Within PET-OMat-S (machine-learned potential), tetragonal Zr₅SnSi₂ in I4/mcm, tetragonal (remark: without LO-TO splitting) is found to have a highest Γ-point phonon frequency of 353 cm-1.
TiAlBr6 in R-3 was studied in DFT-PBEsol (remark: without LO-TO splitting), where its highest Γ-point phonon frequency equals 284 cm-1.
Within SevenNet-0 (machine-learned potential), tetragonal ScPd₂Ga₇ in I4/mmm, tetragonal (remark: without LO-TO splitting) is found to have a highest Γ-point phonon frequency of 189 cm-1.
Within DFT-PBEsol, B2 MgY in Pm3̄m, cubic (remark: without LO-TO splitting) is found to have a highest Γ-point phonon frequency of 229 cm-1.